DFT results

amorphous InGaO_x (In/Ga = 1/2), O atom (neighbours Ga at 1.80 Å (which has 4 O), Ga at 1.87 Å (5 O), In at 2.19 Å (6 O); 2.49 Å from the defect) at an O vacancy (charge +2; the missing O was bonded to 2 In and 2 Ga; nearest metals In at 2.1 Å, Ga at 2.4 Å, Ga at 2.5 Å, In at 2.5 Å and Ga at 3.6 Å), 1 eV broadening, energy scale calibrated to ZnO's measured peak by r²SCAN with half a core hole (remark: not checked against measurements; a learned potential made the glass) => σ_peak (O K-edge absorption, 1st of 3 peaks) 1.15 Mb, X-ray absorption cross-section σ at the 2nd of 3 O K-edge peaks 0.69 Mb, O K-edge XAS peak height (absolute cross section, 3rd of 3 peaks) 0.53 Mb
amorphous GaZnO_x (Ga/Zn = 5/1), O atom (neighbours Ga at 1.81 Å (which has 4 O), Ga at 1.89 Å (5 O), Ga at 2.03 Å (5 O); 2.26 Å from the defect) at an O vacancy (charge +2; the missing O was bonded to 3 Ga; nearest metals Ga at 2.2 Å, Ga at 2.5 Å, Ga at 2.6 Å, Ga at 3.1 Å and Zn at 3.1 Å), 1 eV broadening, energy scale calibrated to ZnO's measured peak by LAK with a full core hole on r²SCAN geometries (remark: not checked against measurements; a learned potential made the glass) => σ_peak (O K-edge absorption, 1st of 3 peaks) 0.92 Mb, X-ray absorption cross-section σ at the 2nd of 3 O K-edge peaks 0.75 Mb, O K-edge XAS peak height (absolute cross section, 3rd of 3 peaks) 0.44 Mb
amorphous phase of In-Ga-Zn-O with 3:2:1 cation stoichiometry, O atom (neighbours Ga at 1.91 Å (which has 5 O), In at 2.12 Å (6 O), In at 2.22 Å (6 O), In at 2.45 Å (6 O)), defect-free, quenched sample 7, 1 eV broadening, energy scale calibrated to ZnO's measured peak by r²SCAN with a full core hole (remark: not checked against measurements; a learned potential made the glass) => σ_peak (O K-edge absorption, 1st of 3 peaks) 0.86 Mb, X-ray absorption cross-section σ at the 2nd of 3 O K-edge peaks 0.71 Mb, O K-edge XAS peak height (absolute cross section, 3rd of 3 peaks) 0.70 Mb
amorphous phase of In-Ga-Zn-O with 2:1:3 cation stoichiometry, O atom (neighbours Zn at 2.10 Å (which has 5 O), In at 2.19 Å (5 O), In at 2.21 Å (5 O), In at 2.48 Å (6 O), In at 2.53 Å (6 O)), defect-free, quenched sample 7, 1 eV broadening, energy scale calibrated to ZnO's measured peak by LAK with a full core hole on r²SCAN geometries (remark: not checked against measurements; a learned potential made the glass) => absorption cross-section at the only O K-edge peak 1.13 Mb
amorphous InZnO_x (In/Zn = 1/1), O atom (neighbours Zn at 1.95 Å (which has 4 O), Zn at 2.00 Å (5 O), In at 2.20 Å (6 O), In at 2.35 Å (6 O)), defect-free, quenched sample 6, 1 eV broadening, energy scale calibrated to ZnO's measured peak by r²SCAN with half a core hole (remark: not checked against measurements; a learned potential made the glass) => σ_peak (O K-edge absorption, 1st of 3 peaks) 1.22 Mb, X-ray absorption cross-section σ at the 2nd of 3 O K-edge peaks 0.74 Mb, O K-edge XAS peak height (absolute cross section, 3rd of 3 peaks) 0.59 Mb
amorphous GaZnO_x (Ga/Zn = 2/1), O atom (of a hydroxyl; neighbours Ga at 1.89 Å (which has 5 O), Zn at 1.95 Å (4 O); H at 0.968 Å; 0.97 Å from the defect) at interstitial H (charge +1; as a hydroxyl; nearest metals Zn at 2.4 Å, Ga at 2.4 Å, Ga at 2.6 Å, Zn at 2.6 Å and Ga at 2.8 Å), 1 eV broadening, energy scale calibrated to ZnO's measured peak by r²SCAN with half a core hole (remark: not checked against measurements; a learned potential made the glass; includes a lasting rearrangement of the glass) => σ_peak (O K-edge absorption, 1st of 2 peaks) 1.66 Mb, X-ray absorption cross-section σ at the 2nd of 2 O K-edge peaks 0.77 Mb
amorphous phase of In-Ga-Zn-O with 5:1:6 cation stoichiometry, O atom (neighbours In at 2.03 Å (which has 5 O), In at 2.05 Å (5 O), In at 2.24 Å (6 O)), defect-free, quenched sample 6, 1 eV broadening, energy scale calibrated to ZnO's measured peak by LAK with a full core hole on r²SCAN geometries (remark: not checked against measurements; a learned potential made the glass) => σ_peak (O K-edge absorption, 1st of 3 peaks) 0.86 Mb, X-ray absorption cross-section σ at the 2nd of 3 O K-edge peaks 0.78 Mb, O K-edge XAS peak height (absolute cross section, 3rd of 3 peaks) 0.34 Mb
amorphous InZnO_x (In/Zn = 2/1), O atom (of a hydroxyl; neighbours Zn at 2.02 Å (which has 4 O), Zn at 2.09 Å (4 O), In at 2.33 Å (6 O); H at 0.967 Å; 0.97 Å from the defect) at interstitial H (charge +1; as a hydroxyl; nearest metals Zn at 2.4 Å, Zn at 2.5 Å, Zn at 2.5 Å, In at 2.8 Å and Zn at 2.9 Å), 1 eV broadening, energy scale calibrated to ZnO's measured peak by LAK with a full core hole on r²SCAN geometries (remark: not checked against measurements; a learned potential made the glass) => σ_peak (O K-edge absorption, 1st of 2 peaks) 1.10 Mb, X-ray absorption cross-section σ at the 2nd of 2 O K-edge peaks 0.99 Mb